DFT results

According to PBEsol, BaRh2GeAs in I4mm (-1.5% biaxial strain parallel to (001)) has a density of states within about 0.2 eV of the Fermi energy of 0.430 states/eV per atom, a strain-induced change in total energy of 4.557 meV per atom and an average in-plane stress (tensile positive) of -2.418 GPa.
At the PBEsol level, ErTlSe2 in R-3m shows a density of states within about 0.2 eV of the Fermi energy of 1.590 states/eV per atom, an average Fermi velocity of 0.487 10⁵ m/s, a spin polarization near EF of -91.11 % and a largest local magnetic moment (spin contribution) of 2.686 μB.
At the HSEsol level, TiMoVCrC2 in P4mm shows a density of states within about 0.2 eV of the Fermi energy of 0.259 states/eV per atom, a G_Hill of 183.0 GPa, a VRH-averaged elastic modulus E of 453.6 GPa, an elastic stiffness c11 of 535.1 GPa, an elastic stiffness c12 of 203.9 GPa and an elastic stiffness c13 of 149.4 GPa.
According to BEEF-vdW, Ga2PSb in R3m (under uniaxial strain of -1.2% in the [0001] direction) has a density of states within about 0.2 eV of the Fermi energy of 0.051 states/eV per atom, a strain-induced change in total energy of 1.350 meV per atom and a longitudinal stress in uniaxial tension (+) or compression (−) of -1.324 GPa.
According to rev-vdW-DF2, Zr3Se4Te2 in P-3m1 has a density of states within about 0.2 eV of the Fermi energy of 0.206 states/eV per atom.
At the r2SCAN level, hafnium tin carbide (Hf3SnC) in Pm-3m shows a density of states within about 0.2 eV of the Fermi energy of 0.743 states/eV per atom, a Drude plasma energy ħω_p averaged over directions of 3.544 eV and a bulk resistivity × MFP, directional mean of 14.75 10⁻¹⁶ Ω m².
At the r²SCAN+SOC level, intermetallic Hf3Ga5 in Pmmm shows a density of states within about 0.2 eV of the Fermi energy of 0.432 states/eV per atom.
According to LDA (VWN), HfTiSe2Te2 in P2/m (under uniaxial strain of -1% in the [010] direction) has a density of states within about 0.2 eV of the Fermi energy of 0.326 states/eV per atom.
According to HSE06, InGa3P2Bi2 in P-4m2 has a density of states within about 0.2 eV of the Fermi energy of 0.051 states/eV per atom.
At the r2SCAN level, MgNi5 in Cmmm shows a density of states within about 0.2 eV of the Fermi energy of 0.900 states/eV per atom, a spin polarization near EF of -63.62 % and a largest local magnetic moment (spin contribution) of 0.660 μB.
At the LAK level, intermetallic V2Al3 in P4/m shows a density of states within about 0.2 eV of the Fermi energy of 0.590 states/eV per atom.
According to rSCAN, intermetallic VAl in Cmmm has a density of states within about 0.2 eV of the Fermi energy of 0.559 states/eV per atom and an average Fermi velocity of 3.921 10⁵ m/s.
According to HSE06, lanthanum yttrium copper germanide (LaYCuGe) in Amm2 has a density of states within about 0.2 eV of the Fermi energy of 0.769 states/eV per atom, an average Fermi velocity of 2.824 10⁵ m/s, a G_Hill of 32.54 GPa, a VRH-averaged elastic modulus E of 82.71 GPa, a Poisson's ratio (Voigt–Reuss–Hill average) of 0.271 and a longitudinal wave speed cL in a polycrystal of 4.134 km s⁻¹.
At the vdW-DF3-opt2 level, 3R-NbS2 in R3m shows a density of states within about 0.2 eV of the Fermi energy of 0.936 states/eV per atom and an average Fermi velocity of 2.277 10⁵ m/s.
At the r²SCAN+D4+SOC level, intermetallic Cu4Al in Cmmm shows a density of states within about 0.2 eV of the Fermi energy of 0.305 states/eV per atom.
At the PBEsol level, copper vanadium sulfide (Cu3VS4) in P-43m shows a density of states within about 0.2 eV of the Fermi energy of 0.215 states/eV per atom, a G_Hill of 18.69 GPa, a VRH-averaged elastic modulus E of 52.65 GPa, an elastic stiffness c11 of 115.8 GPa, an elastic stiffness c12 of 85.69 GPa and an elastic stiffness c44 of 21.60 GPa.
According to HISS, intermetallic Lu2ZrIn in P4/mmm has a density of states within about 0.2 eV of the Fermi energy of 0.716 states/eV per atom and an average Fermi velocity of 4.562 10⁵ m/s.
According to vdW-DF3-opt1, strontium iridium gallium silicide (Sr2Ir2GaSi) in P4mm (cell parameters taken from Sr2Ir2GaGe) has a density of states within about 0.2 eV of the Fermi energy of 0.494 states/eV per atom.
According to r2SCAN, intermetallic Ti2NbMg in P4/mmm has a density of states within about 0.2 eV of the Fermi energy of 1.238 states/eV per atom, an average Fermi velocity of 2.652 10⁵ m/s, a Drude plasma energy ħω_p averaged over directions of 4.035 eV, a free-carrier plasma energy in the ab plane of 4.279 eV, a ħω_p,c of 3.494 eV and a bulk resistivity × MFP, directional mean of 10.17 10⁻¹⁶ Ω m².
According to HSE06, Ge2SiC in P3m1 has a density of states within about 0.2 eV of the Fermi energy of 0.097 states/eV per atom.
At the HISS+SOC level, TaMoN in P4/nmm shows a density of states within about 0.2 eV of the Fermi energy of 0.207 states/eV per atom.
According to r2SCAN, Al4AsSbBi2 in P2/m (remark: doubtful) has a density of states within about 0.2 eV of the Fermi energy of 0.464 states/eV per atom.
According to SCAN+rVV10, tin antimonide (Sn7Sb) in I-42m has a density of states within about 0.2 eV of the Fermi energy of 0.501 states/eV per atom.
According to vdW-DF2, intermetallic BaAgZn2Ga in Imm2 has a density of states within about 0.2 eV of the Fermi energy of 0.575 states/eV per atom.
According to LDA, intermetallic ZrAl2Mn3 in P4/mmm (remark: doubtful: it relaxed to a cell whose proportions differ from the given one's by over 8%) has a density of states within about 0.2 eV of the Fermi energy of 1.021 states/eV per atom, a spin polarization near EF of -64.40 % and a largest local magnetic moment (spin contribution) of 1.658 μB.
According to HSE06, intermetallic Nb2W5 in R-3m (under biaxial strain of +1% in the (0001) plane, other dimensions fixed) has a density of states within about 0.2 eV of the Fermi energy of 0.358 states/eV per atom and a strain-induced change in total energy of 6.496 meV per atom.
At the PBEsol level, In2GaAs2Sb in P3m1 (-0.8% uniaxial strain along [0001]) shows a density of states within about 0.2 eV of the Fermi energy of 0.067 states/eV per atom, a strain-induced change in total energy of 0.505 meV per atom and a longitudinal stress in uniaxial tension (+) or compression (−) of -0.713 GPa.
At the HSE06 level, CoNiGeSi3 in R3m (under uniaxial strain of +1.6% in the [0001] direction) shows a density of states within about 0.2 eV of the Fermi energy of 0.158 states/eV per atom, a strain-induced change in total energy of 1.956 meV per atom and a longitudinal stress in uniaxial tension (+) or compression (−) of 3.160 GPa.
According to PBEsol, Y2AsTe in R-3m (cell parameters taken from Sc2AsTe) has a density of states within about 0.2 eV of the Fermi energy of 0.314 states/eV per atom and an average Fermi velocity of 7.311 10⁵ m/s.
At the MS2 level, ZrPdCuSn in F-43m shows a density of states within about 0.2 eV of the Fermi energy of 0.347 states/eV per atom and an average Fermi velocity of 6.586 10⁵ m/s.
According to r2SCAN, intermetallic La2InGa in Fm-3m has a density of states within about 0.2 eV of the Fermi energy of 0.466 states/eV per atom, an average Fermi velocity of 4.397 10⁵ m/s, a Drude plasma energy ħω_p averaged over directions of 3.430 eV and a bulk resistivity × MFP, directional mean of 28.46 10⁻¹⁶ Ω m².
At the N12 level, TiCu4Al3 in P4/mmm shows a density of states within about 0.2 eV of the Fermi energy of 0.371 states/eV per atom.